DFT results

GeO in Imm2; r2SCAN and r2SCAN+rVV10; high-frequency dielectric constant: 3.91; ε_ionic: 3.20; refractive index n: 1.98; linear birefringence: 0.463; below-bandgap Fresnel reflectance: 0.108; α_el: 4.66 Å³ per formula unit; vs lab value: GeO (amorphous): refractive index = 1.78
KCaBr3 in Pnma; r2SCAN and r2SCAN+rVV10; high-frequency dielectric constant: 2.88; ε_ionic: 3.66; refractive index n: 1.70; linear birefringence: 0.009; below-bandgap Fresnel reflectance: 0.067; α_el: 14.9 Å³ per formula unit